First-principles data

r²SCAN gives hexagonal CdTe (at 4 gigapascals) a lowest optical phonon frequency at Γ (imaginary shown as negative) of 17.59 cm^-1.
r²SCAN gives NaAg4Br5 (I4/mmm) (+0.8% biaxial strain in the (001) plane) a lowest optical phonon frequency at Γ (imaginary shown as negative) of 21.25 cm^-1.